Simulation summary

We ran DFT (r2SCAN) on an ordered alloy with Sc on 1 of 6 Ga sites in gallium nitride GaN (P6$_{3}$mc, No. 186) (wurtzite structure, neutral Ga5ScN6 cell of symmetry P31m, in tension along [0001], other stresses relaxed) and found that its length of the most stretched Ga–N bond at 16.2% tensile strain is 2.550 Å.

We ran r²SCAN ΔSCF on r²SCAN+rVV10 geometries on a surface In atom (bonded to 3 P, and to C of the adsorbate; 0.1 Å below the adsorbate-free surface's top heavy atom) beside reacted GaMe3 (split into C2H6Ga (on P) and CH3 (on In)) on clean InP(110) (coverage 0.68 per nm²) (remark: its lab check passed, but had no case like this; its calibration, in a metal, may not carry over; other products may be lower) and found that its In 3d5/2 BE (vs. E$_{vac}$ of the adsorbate-free surface, one-point calibration to experiment) is 448.82 eV.

We ran LAK on r²SCAN geometries on an In atom (bonded to 5 O; 2.92 Å from the defect) at an O vacancy (charge +2; the missing O was bonded to 3 In; nearest metals In at 2.1 Å, In at 2.3 Å, In at 2.5 Å, In at 2.9 Å and In at 3.4 Å) in amorphous 10:1:1 indium-gallium-zinc oxide (remark: such values missed their lab check, which had only other elements; a learned potential made the glass) and found that its ¹¹⁵In C_Q is 252 MHz.

When H trapped at a vacancy of Ni in Ni$_{3}$Al intermetallic (Pm$\bar{3}$m, No. 221) (H next to 5 Ni) is calculated with DFT (r2SCAN) (remark: run without spin, though r2SCAN would give the crystal moments), the q$_{Bader}$(H) is -0.21 e and the H Bader volume is 3.4 Å^3.

When the reaction AlH2(Cp)* → AlH(Cp)* + H* on Al-terminated γ-TiAl(110) is calculated with harmonic transition-state theory on RPBE//rev-vdW-DF2 (remark: a bond is so stretched that an adsorbate may be little more than its pieces; the saddle has no imaginary mode on a rigid slab; the path may not begin at the reactant's pose), the log10(k$_{f}$/s⁻¹) at 200 °C is 10.6, the log10(k$_{f}$/s⁻¹) at 300 °C is 11.0 and the log10(k$_{f}$/s⁻¹) at 400 °C is 11.3.

We ran DD-PBE0 on a doubly H-occupied O vacancy in amorphous indium zinc oxide (In/Zn = 1/1) (remark: a learned potential made the glass; not checked against measurements; a larger cell would probably lower r2SCAN's barrier at most sites) and found that its site-to-site standard deviation of the minimum single-hop activation energy for 2 M–H → H$_{2}$ (q = 0) is 0.11 eV and its standard deviation across sites of the minimum single-step activation energy for 2 M–H → M–H + OH (M = metal, q = 0) is 0.64 eV.

We ran r²SCAN-D4//ωB97X-D3(BJ) on the gas-phase ion-pair dissociation e⁻ + TaOBr → TaO⁺ + Br⁻ + e⁻ (remark: not checked against measurements; a ground state's spin is unsure) and found that its thermodynamic energy threshold E$_{thr}$ at 0 K is 8.48 eV.

We ran transition-state theory on rev-vdW-DF2//r²SCAN+rVV10 on the reaction O-H* + SiH2I2 → O-SiH2I* + HI on amorphous SiO2 with 4.1 OH per nm² (1.45 nm² cell, gas at 10 Pa) (remark: this method missed its lab check on sticking probabilities; one patch of a glass that a learned potential made; the slab has a lower form) and found that its log₁₀ of the net reaction rate per surface site (s⁻¹) at 150 °C, side reactions ignored is -4.7, its log₁₀ of the net reaction rate per surface site (s⁻¹) at 250 °C, side reactions ignored is -4.0, its log₁₀ of the net reaction rate per surface site (s⁻¹) at 350 °C, side reactions ignored is -3.6 and its log₁₀ of the net reaction rate per surface site (s⁻¹) at 450 °C, side reactions ignored is -3.2.